formula & symmetry & method & remark & result \\
\hline
Pb2CdZnSe4 & P3m1 & optPBE-vdW & doubtful: it includes the strain energy of another functional's geometry & formation energy -0.5 eV atom⁻¹ \\
chromium rhenium oxide (CrReO$_6$) & P4/mmm, No. 123 & WC & - & density of electronic states g(E) within roughly 0.2 eV on either side of the Fermi level 0.289 states/eV per atom \\